Computed values

crystal & space group & case & method & remark & result \\
\hline
Mo(HBr)N* → MoN* + HBr* on the Mo/N-terminated β-Mo2N(001) surface & - & - & optB88-vdW//rev-vdW-DF2 & this method puts whole depositions too far uphill & energy change of the surface reaction, each species adsorbed on its own 0.22 eV \\
titanium nitride & Fm-3m, No. 225 & freestanding [111]-oriented nanowire, 0.79 nm in diameter,, 38 atoms/cell, cell formula Ti19N19, 300 K, I ∥ wire axis & r2SCAN meta-GGA & not checked against measurements; magnetic here, unlike the bulk, perhaps spuriously; very sensitive to the Fermi level; the k-mesh may miscount a channel & ballistic Landauer conductance 1.07 G₀; ballistic Landauer conductance per cross-sectional area G/A 0.169 ×10¹⁵ S/m²; ballistic conductance per unit area relative to bulk 0.128; σ/σ_bulk (same constant τ) 0.0195; majority-spin fraction of the ballistic conductance 94 % \\
GaMe3 adsorbed on amorphous InGaZnO4 with 6.9 OH per nm² & - & coverage 0.86 per nm², intact & RPBE-D3//r²SCAN+rVV10 & not checked against measurements; one small patch, and a learned potential made the glass; the surface is metastable, as it has a lower form; at best metastable, as a reacted form is lower in r2SCAN+rVV10 & adsorption energy, negative when adsorption is favourable -0.96 eV \\
hydroxylated m-ZrO2(-111) with 4.5 bridging OH/nm² & - & MoO2Cl2 adsorbed on a full inhibitor layer of butanal (bound by butanal + H* → C4H9O*; 3.0 per nm²), less one molecule per cell,, cell footprint 1.33 nm² & rev-vdW-DF2//r²SCAN+rVV10 & not checked against measurements & molecular E_ads, negative for exothermic adsorption -1.88 eV \\
molybdenum & Im-3m, No. 229 & one nitrogen atom captured by a single vacancy, vacancy creation plus N insertion from a N2 gas reservoir, N–Mo coordination number 5 & RPBE on rescaled r²SCAN geometries & not checked against measurements & E_sol (no ZPE) 1.88 eV; solution energy with zero-point vibrational energy (ZPVE) evaluated at the r2SCAN level 1.90 eV \\
Ru2NbAl & Fm-3m, No. 225 & - & r2SCAN meta-GGA & not checked against measurements; it has a gap in HSE06, so may be no metal & G/A (ballistic) across (001) 0.0317 ×10¹⁵ S/m²; G/A (ballistic) across (110) 0.0337 ×10¹⁵ S/m²; G/A (ballistic) across (111) 0.0351 ×10¹⁵ S/m²; ⟨G/A⟩ in the ballistic limit, averaged over all plane normals 0.0337 ×10¹⁵ S/m² \\
La2RhSi3 & P6/mmm, No. 191 & geometry optimized at the r²SCAN level & PBEsol + Boltzmann transport with a constant mean free path & the same calculation in r2SCAN missed its lab check & ordinary low-field Hall coefficient R_H for B ∥ a at 295 K (negative for electrons) -1.29 ×10⁻¹⁰ m³/C; low-field ordinary Hall coefficient R_H at 295 K for B ∥ c 24.4 ×10⁻¹⁰ m³/C; direction-averaged initial slope dρ_H/dB of the ordinary Hall resistivity at 295 K (negative if electron-like) 7.28 ×10⁻¹⁰ m³/C \\
near-interface N dangling bond with mixed back bonds (two Si, one Ga) for Si3N4 on polar-oriented Al0.25Ga0.75N & - & 1.1 Å into the amorphous Si3N4 from interface 1, the metal face, (0001), of Al0.25Ga0.75N against Si3N4, total charge 0, reaction: N-H + H′2 → N-H′ + HH′ & RPBE & one path at one site in one model; an end point may not be fully relaxed; more than one step, with one saddle converged; not checked against measurements & energy of the transition state relative to the final state 1.71 eV \\
polar orthorhombic (Pca21) Hf0.5Zr0.5O2 with Ba on 3.12% of the cation sites and compensating vacancies on 1.56% of the O sites & - & (111) film at -2% biaxial strain, one quasi-random Zr16Hf15BaO63 cell & DFT-LDA & not checked against measurements & mean static dielectric constant at fixed strain 22.3; κ along the surface normal of the film (static, fixed strain) 23.4; ⟨ε_∞⟩ 5.33; low-frequency dielectric constant along [100], the long axis, at constant strain 19.5; clamped static relative permittivity along b 23.0; ε_33^S (static, polar axis c) 24.6 \\
2×1-reconstructed Si(100) slab with both atoms of every dimer singly F-terminated & - & surface Si atom (bonded to F and 2 Si, and to O of the adsorbate; 1.4 Å below the adsorbate-free surface's top heavy atom; one of 2 alike) beside reacted N2O (split into N2 (with no bond to the surface) and O (on Si)), 0.85 nm⁻² coverage & r²SCAN ΔSCF on r²SCAN+rVV10 geometries & other products may be lower & binding energy E_b of the silicon 2p3/2 level with respect to the vacuum level of the surface without adsorbates (calibrated to one measured line) 107.51 eV; Si 2p3/2 core-level shift with respect to the substrate line 1.97 eV; Si 2p3/2 core-level shift excluding final-state screening, relative to the same line of the substrate 1.09 eV; final-state component of the Si 2p3/2 CLS (referenced to the substrate line) 0.88 eV \\
hydrogen-terminated Si-face 4H-SiC(0001) surface (one H on each surface Si) & - & band of the Si-H stretch of SiH bonded to three C (4 modes per cell) at the reacting site after the step Si-H* + MoO2Cl2 → Si-MoO2Cl* + HCl, cell covering 1.0 square nanometres & rev-vdW-DF2 & the product may have lower forms & average length of the bonds undergoing the stretching vibration 1.496 Å \\
corundum-type gallium oxide & - & Mn atom occupying a Ga lattice site (Mn_Ga) & DD-RSH-CAM & this method missed its lab check on levels & ZPL of the conduction-band-to-defect transition (initial charge state +1) 3.42 eV; Franck-Condon shift d_FC for capture of an electron by a center of charge +1 1.52 eV; average vibrational quantum for electron capture by a centre of charge +1 81 meV; Huang–Rhys factor (lower bound) for electron capture in the +1 charge state 18.8; classical barrier height E_b for radiationless electron capture at defect charge +1 0.59 eV; peak photon energy emitted if electron capture by the +1 charge state is radiative 1.90 eV \\
the reaction cyclo[C(CC)CHCH(O)CHCH]* → CHCHCH(O)CHCCC* on Ru(10-11) & - & - & harmonic transition-state theory on RPBE//rev-vdW-DF2 & - & log10(k_f/s⁻¹) at 200 °C 2.3; log10(k_f/s⁻¹) at 300 °C 4.3; log10(k_f/s⁻¹) at 400 °C 5.7; log10 k_r (s⁻¹) for the reverse reaction at 300 °C 6.9 \\
β-Si3N4(0001) with 6.0 surface NH2 and 6.0 surface NH species per square nanometre & - & reaction N-H* + ZrCl4 → N-ZrCl3* + HCl (first ligand exchange), cell cross-section 1.50 nm² parallel to the surface & transition-state theory on ωB97M-V//r²SCAN+rVV10 with a CCSD(T) cluster correction & r2SCAN+rVV10 missed its lab check on barriers; a higher saddle may lie on the way; other bonds change too; the products lie above the transition state & log10 of the rate coefficient in s⁻¹ for crossing the barrier out of the adsorbed state at 100 °C 2.2; log10 of the rate coefficient in s⁻¹ for crossing the barrier out of the adsorbed state at 200 °C 4.5; log10 of the rate coefficient in s⁻¹ for crossing the barrier out of the adsorbed state at 300 °C 6.1; log10 of the rate coefficient in s⁻¹ for crossing the barrier out of the adsorbed state at 400 °C 7.2 \\
methylated amorphous SiO2 (a model of SiOCH), with 2.8 Si-CH3 and 1.4 OH per nm² & - & reaction O-H* + MoO2Cl2 → O-MoO2Cl* + HCl at a full inhibitor layer of butylphosphonic acid (bound by BuPO3H2 + OH* → PC4H10O3* + H2O; 0.7 per nm²), 1.45 nm² cell & rev-vdW-DF2//r²SCAN+rVV10 & not checked against measurements; an unconfirmed saddle; one patch of a glass that a learned potential made; the slab may have a lower form & transition-state energy referenced to the reactants at infinite separation 0.69 eV; activation barrier relative to the adsorbed state 1.54 eV \\
first transition state in the aqueous cleavage of the Si-C bond of Si(OH)3-CH2OH (a cluster model of a low-k film, as made or after a plasma) by acid hydrolysis with H3O⁺ & - & 3 further explicit waters, etchant at 1 mol/L, dissociative path; at this point: Si-C breaks and H transfer & B3LYP-D4/C-PCM & - & r(Si–C_leaving) 2.074 Å; magnitude of the imaginary frequency ν‡ 780 cm-1 \\